HfNbFe2 (Fm-3m)
functional: r²SCAN
net moment: 0.00 μB/atom

AsCaSeY (R3m, no. 160)
functional: HSE
calculated least direct gap: 1.93 eV
calculated band gap with spin-orbit coupling: 0.96 eV
calculated least direct gap with spin-orbit coupling: 1.91 eV

Ti2TaMo3 (Cmmm)
functional: r²SCAN
remark: metallic, and in good metals electrons carry most of the heat
bulk over shear modulus: 6.54
longitudinal sound speed: 4.93 km/s
transverse sound speed: 1.76 km/s
mean sound speed: 2.00 km/s
Debye temperature: 236 K
minimum lattice thermal conductivity: 0.74 W/(m K)

V6InSn intermetallic (Pm-3, no. 200)
functional: r²SCAN
energy of formation: -0.07 eV/atom

CEu2F2N2 (P-3m1, no. 164)
functional: HSE
calculated least direct gap: 2.18 eV

AgTeSeCl (P21/c)
functional: r2SCAN+rVV10
field gradient Vzz (Ag): 2.71 ×10²¹ V/m²
field gradient's asymmetry (Ag): 0.73
field gradient Vzz (Te): -87.5 ×10²¹ V/m²
field gradient's asymmetry (Te): 0.40
field gradient Vzz (Se): -36.0 ×10²¹ V/m²
field gradient's asymmetry (Se): 0.70

Li6Ir2Ga intermetallic (R-3m, no. 166)
functional: r²SCAN
reflectance (450 nm): 57 %
reflectance (550 nm): 61 %
reflectance (633 nm): 61 %
reflectance (650 nm): 61 %

La3V2N6 (I4/mmm)
functional: r²SCAN
plasma frequency: 2.60 eV
rms Fermi velocity: 3.57 ×10⁵ m/s
resistivity times mean free path: 31.5 ×10⁻¹⁶ Ω m²
lowest plasma frequency: 0.69 eV
highest plasma frequency: 3.14 eV
resistivity times mean free path along best axis: 22.1 ×10⁻¹⁶ Ω m²